Within DFT-LDA, AgCu3Al4 [Cmmm] (remark: doubtful: it includes the strain energy of another functional's geometry) is found to have an E_form of -0.1 eV/atom.

Cu1 Ir1 La1 [Imma, orthorhombic] was studied in GGA-PBEsol, where its E_form equals -0.5 eV/atom.

Within GGA-PBEsol, Mg1 Te4 V2 [C2/m, monoclinic] is found to have a magnetic moment per atom of 0.6 Bohr magnetons per atom.

As1 Be1 P1 Sn1 [Cc, monoclinic] was studied in GGA-PBEsol, where its harmonic average of the effective mass of holes over crystal directions equals 0.194 m_0, its Voigt–Reuss–Hill shear modulus equals 46.88 GPa, its modulus of elasticity (Hill average) equals 115.7 GPa, its Voigt-Reuss-Hill Poisson ratio ν_VRH equals 0.234, its speed of sound (longitudinal, polycrystalline) equals 5.362 km s⁻¹ and its S-wave velocity of the polycrystalline material equals 3.160 km s⁻¹.

Li₂PbO₃ (lithium metaplumbate) [C2/c, monoclinic] was studied in WC, where its theoretical minimum direct band gap equals 1.339 eV.

Within EAM (force field), Al2 Ta1 Ti3 W6 [Imm2, orthorhombic] (remark: doubtful: it relaxed to a cell whose proportions differ from the given one's by over 8%) is found to have a S-wave velocity of the polycrystalline material of 2.573 km s⁻¹ and a θD^el of 334.9 K.

Within vdW-DF-cx, Cd1 F4 In2 [I4/mmm, tetragonal] (remark: without LO-TO splitting) is found to have a highest-frequency Γ mode without LO–TO splitting of 363 cm⁻¹.

Al1 Mo1 Ni2 [P4/mmm, tetragonal] was studied in MACE-MPA-0 (machine-learned potential), where its lowest zone-center optical phonon frequency (negative if imaginary) equals 119.2 cm⁻¹.

Ag2 Cu1 Pt3 [P3̄m1, trigonal] (+2% [112̄0] uniaxial strain, lateral dimensions fixed) was studied in EAM (force field), where its strain energy equals 5.653 meV per atom and its longitudinal stress in uniaxial tension (+) or compression (−) equals 5.993 GPa.

Within PET-MAD-S 1.6 (machine-learned potential), Ba2 Br5 [Ibam, orthorhombic] is found to have an E_form of -2.3 eV/atom.

Ni2 Pt1 W1 [I4̄m2, tetragonal] was studied in r²SCAN, where its E_form equals -0.2 eV/atom.

C2 In1 Mg1 Zr4 [P6̄m2, hexagonal] was studied in DFT-LDA, where its atomic volume equals 18 A^3/atom.

Within HISS+SOC, Ba1 Hf1 O8 V2 [P3̄m1, trigonal] is found to have a theoretical Eg of 5.6 eV.

Au2 Ca1 P2 Sr1 [P3̄m1, trigonal] was studied in r²SCAN, where its atomic volume equals 22 A^3/atom.

CaPdH6 [R-3m] was studied in PET-MAD-S 1.6 (machine-learned potential), where its lowest zone-center optical phonon frequency (negative if imaginary) equals 125.0 cm⁻¹.

Within GGA-PBEsol, Au2 In1 Y2 [Cmmm, orthorhombic] is found to have a lowest zone-center optical phonon frequency (negative if imaginary) of 64.12 cm⁻¹.